Within hybrid DFT (HSE06), MgCu4Tl (F-43m) is found to have a ΔE_f of -0.04 eV per atom. Within OFR2, WMo2Ni (I4/mmm) is found to have a ΔE_f of 0.22 eV per atom. TbSH (P4/nmm) was studied in SevenNet-0 (machine-learned potential), where its ΔE_f equals -1.53 eV per atom. Ti4SiC2As (P-6m2) was studied in PET-OMat-S (machine-learned potential), where its ΔE_f equals -0.86 eV per atom. Ta2NbTi3C3 (P3m1) was studied in hybrid DFT (HSE06) (remark: doubtful: it includes the strain energy of another functional's geometry), where its ΔE_f equals -0.72 eV per atom. Ca2Pt3Si (R-3m) was studied in DFT (PBEsol), where its ΔE_f equals -1.01 eV per atom. Rh2AgIn (P4/mmm) was studied in optB88-vdW, where its ΔE_f equals -0.02 eV per atom. LuNbSe4 (C2/c) was studied in optB88-vdW (remark: doubtful: it includes the strain energy of another functional's geometry), where its ΔE_f equals -1.13 eV per atom.